Simulation summary

Formula  System  Functional  Remark  Quadrupole coupling C_Q of ⁶⁷Zn [MHz]
amorphous InGaZnO4 of low density (5.53 g/cm³)  Zn atom (bonded to 4 O; 3.71 Å from the defect) at an O vacancy (charge 0; the missing O was bonded to 2 In and 1 Zn; nearest metals In at 1.6 Å, In at 1.9 Å, Zn at 3.4 Å, Zn at 3.4 Å and Zn at 3.5 Å)  HSE06 on r2SCAN geometries  such values missed their lab check; a learned potential made the glass; the sign means little, as η is near 1  -17.8